Computed values

According to optB88-vdW//r2SCAN+rVV10, the reaction Hf(NO3)4 → HfN4O12* (with its ring open) at a full inhibitor layer of aniline (bound by aniline → C6H6N* + ½ H2; 2.0 per nm²) on clean (110) facet of W (lateral cell area: 1.48 nm²) (remark: not checked against measurements; from a constrained structure, not a true saddle) has a saddle-point energy relative to the isolated reactants of -3.89 eV.

At the ωB97M-V//PBE0-D3(BJ) level, the gas-phase reaction GaMe2(OiPr) → GaHMe2 + Me2CO (remark: not checked against measurements) shows a reaction enthalpy at 298 K of 116.4 kJ mol⁻¹, a reaction free energy at 298 K and 1 bar of 65 kJ mol⁻¹, a reaction free energy at 500 K and 1 bar of 30 kJ mol⁻¹ and a reaction free energy at 700 K and 1 bar of -6 kJ mol⁻¹.